Calculated properties

Crystal & System & Theory & Result \\
\hline
a 4-atom Sn cluster on monolayer 1T-SnS2 & lowest heaped or upright form & r2SCAN+rVV10 & smallest Sn-Sn separation within the cluster 2.91 angstrom; d_min to surface S 2.71 angstrom; Bader net charge on the supported cluster (positive = electron-deficient) 1.80 e; cluster net spin magnetic moment from Hirshfeld analysis 0.0 Bohr magnetons; binding energy of the cluster to the surface, relative to the free cluster in the same frozen geometry (positive if bound) 2.52 eV \\
Sn cluster of 4 atoms on the Si(111) surface, each top Si site bearing a single CH₃ & lowest-energy flat-lying configuration & r2SCAN+rVV10 & smallest Sn-Sn separation within the cluster 2.82 angstrom; d_min to surface H 3.20 angstrom; Bader net charge on the supported cluster (positive = electron-deficient) 0.05 e; cluster net spin magnetic moment from Hirshfeld analysis 0.0 Bohr magnetons; binding energy of the cluster to the surface, relative to the free cluster in the same frozen geometry (positive if bound) 0.53 eV \\